a Ge vacancy near the interface of SiO2 on Si0.75Ge0.25(110) strained to Si, 8.7 Å into the Si0.75Ge0.25 from interface 1, at a site bonded to 2 Ge + 2 Si by DFT-HSE06 (remark: one site in one model; this method missed its lab check) → trap energy E<sub>T</sub> − E<sub>v</sub> in Si<sub>0.75</sub>Ge<sub>0.25</sub> band-edge reference, vertical transition -1 → -2 1.01 eV, Franck-Condon shift in the final state of the -1 → -2 charge transition 0.17 eV, trap energy E<sub>T</sub> − E<sub>v</sub> in Si<sub>0.75</sub>Ge<sub>0.25</sub> band-edge reference, vertical transition -2 → -1 0.56 eV, Franck-Condon shift in the final state of the -2 → -1 charge transition 0.28 eV, 1D configuration coordinate offset ΔQ, charge states -1/-2 5.5 amu^½ Å
interstitial H near the interface of pseudomorphic Si on Si0.75Ge0.25(001), 6.8 Å from interface 1 into the Si, q = +1: bonded to 2 Si, q = -1: bonded to 1 Si by DFT-HSE06 (remark: one site in one model; a metastable level; its depth differs with its charge; this method missed its lab check; includes rebonding) → trap energy E<sub>T</sub> − E<sub>v</sub> in Si<sub>0.75</sub>Ge<sub>0.25</sub> band-edge reference, vertical transition 0 → +1 0.65 eV, Franck-Condon shift in the final state of the 0 → +1 charge transition 0.05 eV, 1D configuration coordinate offset ΔQ, charge states +1/0 5.3 amu^½ Å